Simulation summary

| Compound | Symmetry | System | Theory | Remark | Result |
|---|---|---|---|---|---|
| cubic NaCrF6 | #225 | - | r2SCAN+rVV10 | doubtful: the run may have ended in a false, metastable or unconverged electronic or spin state | DOS near EF (about ±0.2 eV) 0.958 states/eV per atom |
| La2Au2CuPt3 | Cm | - | DFT-r2SCAN | - | DOS near EF (about ±0.4 eV) 0.368 states/eV per atom; formation energy referenced to the Cmcm phases of LaAuCu2 and LaAuPt2 -66.42 meV per atom |
| monoclinic Al2PN | #8 | (010) surface plane, 5.2 Å film | PBEsol+D3 | - | EA 3.77 eV |
| WMoSiGe3 | Cm | - | MACE-MPA-0 (machine-learned potential) | - | G_VRH 137.1 GPa; Hill Young's modulus EH 328.0 GPa; Poisson's ratio (Voigt–Reuss–Hill average) 0.196; polycrystalline P-wave velocity 6.114 km/s; polycrystalline transverse sound velocity 3.760 km/s; Debye temperature ΘD from the average sound velocity 500.9 K |
| orthorhombic ordered Ge0.6Si0.4 | #44 | point defect P_Si (site 2 of 4), 1 in 20 | DFT-HSE06 | - | ΔE_sub 0.79 eV |
| Sn3Ge4Si5 | Cm | neutral Si vacancy (next to 1 Ge and 3 Sn), 24-atom cell | DFT-r2SCAN | - | DOS near EF (about ±0.4 eV) 0.183 states/eV per atom |
| tetragonal SrB2C2 | #140 | (100) surface plane, 10.8 Å film | HISS | - | EA 2.94 eV |
| triclinic CuAg3Cd2Ge2Se4Te4 | #1 | - | DFT-HSE06 | - | formation energy referenced to the C2 phases of Ag2CdGeSe2Te2 and Cu2CdGeSe2Te2 4.214 meV per atom |